Computed values

## Ru2YGeSi (I4mm, #107)
DFT-r2SCAN results
shear modulus μ: 77.6 GPa
elastic modulus: 199 GPa
Poisson ratio: 0.28
mass density: 7.62 g/cm³
bulk modulus: 152 GPa
universal anisotropic index: 0.18

## CaSrSi4 (P-3m1, #164)
DFT-r2SCAN results
C11: 143 GPa
C12: 52.3 GPa
C13: 32.5 GPa
C33: 75.5 GPa
C44: 44.9 GPa
C14: -21.8 GPa

## Sc5Rh4Pd (P4/mmm)
DFT-r2SCAN results
per-atom electron population of the occupied Sc(3d) states: 1.8
Sc 3d-band center vs. EF (occupied states): -2.74 eV
per-atom electron population of the occupied Rh(4d) states: 8.4
Rh 4d-band center vs. EF (occupied states): -2.99 eV
per-atom electron population of the occupied Pd(4d) states: 9.3
Pd 4d-band center vs. EF (occupied states): -3.83 eV

## Ag2NiPdO4 (P2/m)
r2SCAN+U results
Vzz at the Ni nucleus: 3.64 ×10²¹ V/m²
electric field gradient asymmetry η at the nickel nucleus: 0.15
magnitude of CQ(Ni): 14.3 MHz
highest ν_NQR(Ni): 7.16 MHz

## Mo9Se11 (P63/m, #176)
DFT-r2SCAN results
shear modulus μ: 16.3 GPa
elastic modulus: 42.6 GPa
Poisson ratio: 0.31
mass density: 5.96 g/cm³
bulk modulus: 32.2 GPa
universal anisotropic index: 1.7

## ScTiZnAl (I-4m2)
DFT-r2SCAN results
average Sc Bader charge: 1.33 e
average Ti Bader charge: 0.82 e
average Zn Bader charge: -1.20 e
average Al Bader charge: -0.95 e

## InSnBF6 (C2, #5)
r2SCAN with spin–orbit coupling results
r2SCAN gap with SOC: 3.17 eV

## Ga4Pt2Ti3 (C2/m, #12)
DFT-r2SCAN results
magnetisation μ0M: 0.029 T
spin polarization of the density of states at the Fermi level: 17 %